DFT results

According to r2SCAN meta-GGA, Li2BaTiSe4 in I-42m has a formation energy from the elements of -1.62 eV per atom. At the r2SCAN meta-GGA level, KLaNb4O12 in Amm2 shows a formation energy from the elements of -3.02 eV per atom. According to r2SCAN meta-GGA, intermetallic LiMg2Sn in Fm-3m has a formation energy from the elements of -0.15 eV per atom. At the r2SCAN meta-GGA level, Tl4Al3Ge3O12Cl in P21 shows a formation energy from the elements of -2.05 eV per atom. At the r2SCAN meta-GGA level, O6 Pb2 Te1 Zn1 in R-3 shows a formation energy from the elements of -1.30 eV per atom. At the r²SCAN+rVV10 level, H1 O2 Tl1 in R3m shows a formation energy from the elements of -0.89 eV per atom. At the DFT-LDA level, Hg1 O1 Se1 Sr1 in R3m shows a formation energy from the elements of -1.38 eV per atom. According to r²SCAN+rVV10, the lanthanum ruthenium rhodium silicide LaRuRhSi2 in I-4m2 has a formation energy from the elements of -1.06 eV per atom. As measured, GeTe (R3m) has a formation enthalpy of -7.8 kcal/mol (298 K). According to optB86b-vdW, germanium telluride (GeTe) in Pmn21 has a formation energy from the elements of -0.09 eV per atom. According to r2SCAN meta-GGA, lead magnesium tungstate (Pb2MgWO6) in Fm-3m has a formation energy from the elements of -2.08 eV per atom. According to r²SCAN+rVV10, I1 P1 Pt1 in F-43m has a formation energy from the elements of -0.29 eV per atom. At the r2SCAN meta-GGA level, the scandium ruthenium carbide Sc3RuC4 in Immm shows a formation energy from the elements of -0.59 eV per atom. According to r2SCAN meta-GGA, the calcium lanthanum beryllium silicide CaLaBe2Si2 in P-3m1 has a formation energy from the elements of -0.50 eV per atom. According to r²SCAN+rVV10, Cd1 Hg2 O6 S1 in P-1 has a formation energy from the elements of -1.15 eV per atom. According to DFT (PBEsol), Na2SO4·H2O in P1 has a formation energy from the elements of -1.63 eV per atom. According to r2SCAN meta-GGA, intermetallic SrTl2Ga2 in I4/mmm has a formation energy from the elements of -0.29 eV per atom. At the r²SCAN+rVV10 level, chromium selenide bromide (CrSeBr) in P42/mmc shows a formation energy from the elements of -0.93 eV per atom. According to HSE06 hybrid DFT, the potassium niobium nitride KNbN2 in I-42d has a formation energy from the elements of -0.86 eV per atom. According to r2SCAN meta-GGA, Ca1 Ge1 Na5 Sb1 in P-6m2 has a formation energy from the elements of -0.43 eV per atom. According to DFT (PBE), intermetallic LaRh2Ga in Cmcm has a formation energy from the elements of -0.64 eV per atom. According to r²SCAN+rVV10, the rubidium yttrium mercury sulfide RbYHgS3 in P21/m has a formation energy from the elements of -1.44 eV per atom. At the r2SCAN meta-GGA level, As1 Au1 Se1 in Cm shows a formation energy from the elements of -0.02 eV per atom. At the r²SCAN+rVV10 level, ordered K0.5Li0.5Br in R-3m shows a formation energy from the elements of -1.81 eV per atom. At the r2SCAN meta-GGA level, Pa2CuSi3 in P-6m2 shows a formation energy from the elements of -0.53 eV per atom.